Computed values

Fe2Ni3Au [P4/mmm] (lattice parameters set to Fe2Ni3Cu values) was studied in HSEsol, where its density of states N(E) averaged over approximately EF ± 0.2 eV equals 0.363 states/eV per atom, its spin polarization near the Fermi level equals -44.01 % and its highest spin moment of any atom equals 3.295 Bohr magnetons.
Within r²SCAN+SOC, WC2 [R-3m] is found to have a density of states N(E) averaged over approximately EF ± 0.2 eV of 0.212 states/eV per atom.
Within SOGGA, Ti5Ir [Cmmm] is found to have a density of states N(E) averaged over approximately EF ± 0.2 eV of 1.342 states/eV per atom.
Within DFT (LDA), Hf2GeN [P6_3/mmc] is found to have a density of states N(E) averaged over approximately EF ± 0.2 eV of 0.366 states/eV per atom.
Within SCAN, Ta2Co [I4/mcm] is found to have a density of states N(E) averaged over approximately EF ± 0.2 eV of 0.869 states/eV per atom.
Ti2Te [P6_3/mmc] was studied in SOGGA, where its density of states N(E) averaged over approximately EF ± 0.2 eV equals 0.612 states/eV per atom.
CoCu5 [P4/mmm] was studied in DFT-r2SCAN, where its density of states N(E) averaged over approximately EF ± 0.2 eV equals 0.405 states/eV per atom, its spin polarization near the Fermi level equals -29.77 % and its highest spin moment of any atom equals 1.915 Bohr magnetons.
Ru3PtNi2 [P3m1] was studied in DFT-PBEsol, where its density of states N(E) averaged over approximately EF ± 0.2 eV equals 1.300 states/eV per atom, its spin polarization near the Fermi level equals -39.27 %, its G_Hill equals 124.4 GPa, its Young's modulus (Voigt–Reuss–Hill average) equals 325.5 GPa, its single-crystal elastic constant C11 equals 499.6 GPa and its single-crystal elastic constant C12 equals 193.5 GPa.
Ba2Ag [I4/mcm] was studied in r²SCAN+SOC, where its density of states N(E) averaged over approximately EF ± 0.2 eV equals 1.075 states/eV per atom.
Within r²SCAN+SOC, Sr2CaAl [P4/mmm] is found to have a density of states N(E) averaged over approximately EF ± 0.2 eV of 0.737 states/eV per atom and a mean carrier speed at the Fermi energy of 3.929 10⁵ m/s.
Within BEEF-vdW, ReB2 (rhenium diboride) [R-3m] (+1.6% (10-10) biaxial strain, out-of-plane dimension fixed) is found to have a density of states N(E) averaged over approximately EF ± 0.2 eV of 0.319 states/eV per atom, a strain energy of 10.99 meV/atom and an average of the two in-plane principal stresses (tension taken as positive) of 11.91 GPa.
Ti2HfNi [P4/mmm] was studied in DFT-r2SCAN, where its density of states N(E) averaged over approximately EF ± 0.2 eV equals 0.988 states/eV per atom, its mean carrier speed at the Fermi energy equals 2.539 10⁵ m/s, its direction-averaged ωp equals 3.568 eV, its intraband plasma energy for polarisation parallel to the basal plane equals 3.751 eV, its bare c-axis plasma frequency ωp,c equals 3.172 eV and its ⟨ρλ⟩ (orientational average) equals 12.14 10⁻¹⁶ Ω m².
Within DFT-PBEsol, LaAuSi [Pmmm] is found to have a density of states N(E) averaged over approximately EF ± 0.2 eV of 0.454 states/eV per atom, a G_Hill of 45.57 GPa, a Young's modulus (Voigt–Reuss–Hill average) of 118.0 GPa, a direction-averaged ωp of 3.368 eV, a ⟨ρλ⟩ (orientational average) of 21.62 10⁻¹⁶ Ω m² and a Poisson's ratio (Voigt–Reuss–Hill average) of 0.295.
Ba2AuIn3 [Cm] (under 2 GPa) was studied in optB88-vdW, where its density of states N(E) averaged over approximately EF ± 0.2 eV equals 0.711 states/eV per atom.
ZrRuPdGa [I-4m2] was studied in DFT (LDA), where its density of states N(E) averaged over approximately EF ± 0.2 eV equals 0.307 states/eV per atom and its mean carrier speed at the Fermi energy equals 6.198 10⁵ m/s.
La2BiO2 [I4/mmm] (+1.12% shear strain between [001] and [100]) was studied in r²SCAN+D4, where its density of states N(E) averaged over approximately EF ± 0.2 eV equals 0.152 states/eV per atom.
Within r²SCAN-L, Ir2RhCu [I-4m2] (on the lattice of Ir2RhPt) is found to have a density of states N(E) averaged over approximately EF ± 0.2 eV of 1.106 states/eV per atom and a mean carrier speed at the Fermi energy of 3.427 10⁵ m/s.
Ir (iridium) [R-3m] was studied in LDA (VWN), where its density of states N(E) averaged over approximately EF ± 0.2 eV equals 1.068 states/eV per atom and its mean carrier speed at the Fermi energy equals 5.385 10⁵ m/s.
Within AM05, CaF2-type cobalt disilicide is found to have a density of states N(E) averaged over approximately EF ± 0.2 eV of 0.340 states/eV per atom, a mean carrier speed at the Fermi energy of 7.557 10⁵ m/s, a direction-averaged ωp of 6.471 eV and a ⟨ρλ⟩ (orientational average) of 9.258 10⁻¹⁶ Ω m². In the lab, CoSi2 (Fm-3m) shows a plasma energy of 5.8 eV (optical).
Within BEEF-vdW, PdNiGa [P4/nmm] is found to have a density of states N(E) averaged over approximately EF ± 0.2 eV of 0.555 states/eV per atom.
Within optB88-vdW, ordered Hf0.5Zr0.5Zn [P4mm] is found to have a density of states N(E) averaged over approximately EF ± 0.2 eV of 0.730 states/eV per atom and a mean carrier speed at the Fermi energy of 3.458 10⁵ m/s.
MgZr3N [Pmmm] (-3.6% axial strain in the [100] direction) was studied in MN15-L, where its density of states N(E) averaged over approximately EF ± 0.2 eV equals 0.643 states/eV per atom.
Within r²SCAN+SOC, Hf2V2CN2 [Imm2] is found to have a density of states N(E) averaged over approximately EF ± 0.2 eV of 0.534 states/eV per atom.
CaMgSi (calcium magnesium silicide) [P6_3mc] was studied in rMS-RPBEl, where its density of states N(E) averaged over approximately EF ± 0.2 eV equals 0.070 states/eV per atom.